r²SCAN gives S occupying Si sites at the coincidence-lattice interface of tetragonal WSi<sub>2</sub>(110) against Ti-terminated TiN(111) (substituting on the most open Si site, one solute atom per 0.71 nm², matched at 4:9 surface cells, rotated by 0.2°, TiN strained by 1.2% and 0.4%) (remark: not checked against measurements; an idealized interface, with no sites tried inside the TiN) a ΔE<sub>seg</sub> from a substitutional site in bulk WSi<sub>2</sub> (negative = attractive) of -0.93 eV.

r2SCAN+rVV10 gives an N atom (in C2H7NOSb; bonded to 2 C and Sb; accepting an H bond from O) of the adsorbed product of the step O-Sb(NMe2)2* + H2O → O-Sb(NMe2)(OH)* + HNMe2 (earlier: Sb(NMe2)3 binds at O-H and loses NMe2 as HNMe2) on α-cristobalite SiO<sub>2</sub>(101) surface with 4.9 single silanol groups per nm² (areal coverage of 0.61 per square nanometer) (remark: the product may have lower forms) a min. N-C bond distance of 1.46 Å, a N-C bond length (max) of 1.47 Å, a r(N-Sb) of 2.04 Å, a H···A hydrogen-bond length (accepted from O) of 1.90 Å and a height above the topmost non-hydrogen atom of the adsorbate-free surface of 2.0 Å.

r²SCAN gives an O atom (bonded to 1 In and 2 Ga; 2.76 Å from the defect) at an O vacancy (charge 0; the missing O was bonded to 3 Ga; nearest metals Ga at 1.4 Å, Ga at 1.7 Å, Ga at 2.8 Å, Ga at 3.1 Å and Ga at 3.3 Å) in indium gallium oxide (amorphous, 1 In per 5 Ga) (remark: not checked against measurements; a learned potential made the glass; includes a lasting rearrangement of the glass; with the core hole its sign may differ) an initial-state contribution to the O 1s binding energy shift from the average over O atoms in the defect-free film of -0.67 eV and an initial-state O 1s core-level shift (CLS) from the same atom's binding energy in the pristine structure of -0.27 eV.

r²SCAN predicts that (01-12) cleavage through a layer of interstitial H in LiTaO<sub>3</sub> in No. 161 (LiNbO<sub>3</sub>-type, H areal density 7.12 nm⁻² = 2 per primitive cell of the cleavage plane, neutral cell, 1.03 Å interlayer cut, one side Li-terminated and the other O-terminated) (remark: not checked against measurements; may depend on the slab's thickness) has a relaxed ΔW<sub>sep</sub> per H atom (bulk-to-surface E<sub>seg</sub>, negative if embrittling) of -1.19 eV, a relative change in relaxed W<sub>sep</sub> vs. the pure crystal of -61.9 % and a relaxed work of separation W<sub>sep</sub> (both surfaces combined) of 0.833 J m⁻².

r2SCAN on r2SCAN+rVV10 geometries gives a surface Zn atom (bonded to O and 2 F, and to Cl of the adsorbate; 0.2 Å below the adsorbate-free surface's top heavy atom) beside intact adsorbed SiMe3Cl on fluorinated wurtzite ZnO(10-10), with 11.9 F per nm² (coverage 0.75 per nm²) (remark: the surface is metastable, as it has a lower form; at best metastable, as a reacted form is lower; a bond of the surface opens) a ground-state q<sub>Bader</sub>(Zn) of 1.38 e and a Bader charge of Zn with the core hole (hole charge included) of 1.97 e.

r²SCAN predicts that an O atom (bonded to 1 In and 2 Ga; 3.23 Å from the defect) at interstitial H (charge -1; as H on metal; nearest metals In at 1.8 Å, In at 2.1 Å, In at 3.1 Å, Ga at 3.3 Å and Ga at 3.3 Å) in indium gallium oxide (amorphous, 1 In per 1 Ga) (remark: such values missed their lab check; a learned potential made the glass; usually not the lowest form at this charge; includes a lasting rearrangement of the glass) has a nuclear quadrupole coupling constant C_Q of ¹⁷O of 5.13 MHz and a η<sub>Q</sub> of 0.23.

r²SCAN predicts that BP (F-43m) at a substitutional Te doping level of 6.7×10²⁰ cm⁻³ (P-site dopant fraction x = 1.56%) (neutral dopants on a regular lattice, r2SCAN cell of the dopant-free crystal, SOC off) (remark: not checked against measurements) has a doping-induced valence band edge shift (aligned at the host cores) of -0.025 eV, a spectral weight P<sub>Km</sub>(k) of the valence band edge state of 99 %, a Te-projected weight of the valence-band edge of 1.0 %, a host-core-aligned shift of the conduction band minimum (CBM) with doping of -0.059 eV, a remaining spectral weight at the bottom of the conduction band of 98 % and a Te character at the bottom of the conduction band of 3.3 %.

DLPNO-CCSD(T)/CBS//B3LYP-D4 plus ωB97M-V/SMD solvation predicts that the aqueous cleavage of the B-O bond of [BF3-OSiH3]⁻ (a cluster model of borosilicate glass) by acid hydrolysis with H3O⁺ (extra explicit H2O: 3, etchant: 1 mol/L, pathway: direct, no adduct) (remark: this method missed its lab check) has a ΔG‡ at 25 °C (maximum rise in G from the reactants or any prior minimum) of 95.0 kJ/mol and a log10 of the Eyring rate constant per bond (s⁻¹) at 25 °C and 1 M etchant of -3.9.

HSE06//r2SCAN+rVV10 gives Ge(111) with 1 ML on-top Cl (one per top Ge) and 0.8 O/nm² adsorbed (lateral cell area of 1.25 nm²) (remark: a rebuilt layer, which a real surface needn't reach; r2SCAN+rVV10 missed its lab check on level shifts) an E<sub>v</sub> of the slab's upper half relative to E<sub>vac</sub> of -6.48 eV and a lowest empty level of the top half of the slab, measured from vacuum of -5.31 eV.

PBEsol + defect scattering theory predicts that the (N<sub>i</sub>–V<sub>Zr</sub>) defect complex in ZrAl in No. 63 (remark: not checked against measurements; only metastable, as the same atoms are lower as a pair) has an orientationally averaged specific residual resistivity (dilute limit) of 52.7 μΩ cm per at.%.

r2SCAN+rVV10 gives the band of the umbrella of CH3 bonded to N (mixed with the antisymmetric deformation of CH3 bonded to Si; 2 modes per cell) at the reacting site after the step SiMe3(NMe2) → SiMe3* + NMe2* on Cu(100) with no preadsorbed species (lateral cell size 1.0 nm²) (remark: the product may have lower forms) a weight of the assigned motion in the band of 72 %.

DD-r2SCAN gives the Zr<sub>i</sub> defect in baddeleyite (ZrO<sub>2</sub>) (N↑ − N↓ equivalent to 1 μB at q = +1 and 0 μB at q = 0) a donor level (0/+) above E<sub>v</sub> of 5.07 eV and a donor level (0/+) below E<sub>c</sub> of 0.95 eV.

r2SCAN+rVV10 predicts that the reaction GaMe3 → GaMe2* + Me* (dissociative adsorption) on bare Ta(110) facet (1.23 nm² slab cell) (remark: this method missed its lab check on barriers) has an activation barrier relative to the adsorbed state of 0.08 eV, a transition state energy with respect to the isolated reactants of -2.07 eV and a ΔE‡_rev of 1.16 eV.

r²SCAN predicts that interstitial P in CoSi in P213 (most stable site, P takes a site of Si and pushes that atom out, P next to 6 Co and 2 Si, one Si atom moved from its own site to a site of Co, host Co displaced off the lattice sites) has a smallest ħω of the three localized P modes in a rigid host lattice of 34 meV, a ħω_2 of P in the frozen host (ω<sub>1</sub> ≤ ω<sub>2</sub> ≤ ω<sub>3</sub>) of 43 meV and a highest of the three localised-mode energies of phosphorus (frozen host) of 70 meV.

HSE gives the F_S–V_S complex with the vacancy across the layer in free-standing monolayer 2H-WS<sub>2</sub> (remark: the same atoms are lower as another defect; a lower bound, as the guest's own compounds aren't counted; not checked against measurements) a neutral-state formation energy, W-rich, relative to F<sub>2</sub> gas for F of 0.22 eV and a neutral-state formation energy, S-rich, relative to F<sub>2</sub> gas for F of 2.97 eV.

HISS predicts that N on C's site with added H near the interface of nitrided SiO2 on the polar faces of 4H-SiC (3.8 Å deep on the 4H-SiC side of interface 1, nitrided SiO<sub>2</sub>/Si-face 4H-SiC(0001)) (remark: one site in one model; not checked against measurements) has a binding energy with respect to atomic H (positive = exothermic binding), q = 0 → 0 of 2.41 eV, a binding energy relative to an isolated H atom with the Fermi level at midgap of 4H-SiC (positive = bound) of 0.35 eV and a binding energy with respect to free atomic hydrogen for a Fermi level at the 4H-SiC conduction-band edge (positive means favourable) of 2.19 eV.